Calculations on the reactant complex of the gas-phase reaction Hf(CH3O)3Cp + SiH(OSiH3)3 → Hf(Si(OSiH3)3)(CH3O)3 + CpH (singlet; second reactant: a molecular model of a hydride; surface modeled: silica) with ωB97X-D3(BJ) yield a H-C distance (bond that the reaction forms) of 3.23 Å and a H-C Mayer bond order (bond that the reaction forms) of 0.00.